Q: What does GGA-PBEsol give for Sn₃PbO₈ (tin lead oxide) (space group Pm) (-2% (001) biaxial strain)?
A: The onset of strong absorption (10 per μm) is 2.487 eV, the reflectance at 589 nm is 18.88 %, the refractive index at 589 nm is 2.487, the extinction coefficient at 589 nm is 0.321, the refractive index at 193 nm is 2.214 and the extinction coefficient at 193 nm is 0.545.

Task: estimate the GGA-PBEsol result for KO₂I (space group C2/c) (remark: without LO-TO splitting).
Answer: highest zone-center phonon 684 cm⁻¹